Computed values

Crystal, Space group, System, Method, Remark, Effective mass of electrons [m_0]
Cs2SnCl4Br2, C2/m, -, DFT-PBEsol, -, 0.60
monoclinic In₂ZnHfN₄, Pm, -, HISS, -, 0.25
In5P4Sb, I-4, -, DFT-r2SCAN, -, 0.06
orthorhombic KAuSe, Cmcm, -, vdW-DF-C09, doubtful: it relaxed to a cell whose proportions differ from the given one's by over 8%, 0.36
Ag2AlBO4, I-4, -, DFT-PBEsol, -, 0.37
BaAuH3, R3m, -, r2SCAN+rVV10, -, 0.31
trigonal Mg₄SnZnO₆, P3̄m1, -, vdW-DF3-opt2, -, 0.79
Ge2STeSe2, Cm, -, r2SCAN+D3(BJ), -, 0.49
monoclinic Mo₃S₃SeTe₂, Cm, -, rVV10, -, 0.77
CaMgAsBr, P4/nmm, -, TASK, -, 0.82
monoclinic MnZnP₂O₇, C2, -, HISS, -, 0.47
trigonal ordered AlAs₀.₅Sb₀.₅, P3m1, -, WC, doubtful: the gap is so narrow that the bands may be inverted, 0.09
orthorhombic ordered BaSe₀.₂₅Te₀.₇₅, Pmmm, -, DFT (LDA), doubtful, 0.33
triclinic PCl₂Br, P1, -, DFT (LDA), -, 0.31
trigonal NaKSeS, P3m1, -, HLE17, -, 0.35
monoclinic SrPb₅Se₆, C2/m, -, DFT-r2SCAN, -, 0.20
orthorhombic SrGa₂Se₂Te₂, Cccm, -, DFT-r2SCAN, -, 0.34
monoclinic SrCa₂Zr₃N₆, C2/m, -, vdW-DF2, doubtful, 0.31
monoclinic Sc₂InYN₄, Cm, -, DFT-PBEsol, -, 0.41
orthorhombic Ga₃AlAs₃Sb, Amm2, -, DFT-HSE06, -, 0.10
Ag4Cd2Si2Se7S, Pm, -, DFT-r2SCAN, -, 0.14
CsRbNa2ZrTiO6, Amm2, -, DFT-r2SCAN, -, 1.88
CsRb2P, Fm-3m, -, HSE12s, -, 0.18
monoclinic RbK₂InCl₄, P2/m, -, MVS, -, 0.72
monoclinic SnCdS₂, C2, -, optB88-vdW, -, 0.31
monoclinic TlGaO₂Cl₂, C2/c, -, HSE06+D3(BJ), -, 0.30
tetragonal SbAsO₄, I4₁md, -, DFT-r2SCAN, -, 0.64
rhombohedral LiIrO₂, R3̄m, -, DFT-HSE06, -, 0.95
orthorhombic KLaGe₂O₆, Imm2, -, DFT-PBEsol, -, 0.35
monoclinic Zn₂Sn₂S₃Se, Cm, -, DFT-HSE06, -, 0.41
rhombohedral P₂Te₂S, R3̄m, -, vdW-DF-C09, -, 0.09
rhombohedral TeSeO₆, R32, superlattice period 2 + 2, DFT (LDA), -, 0.43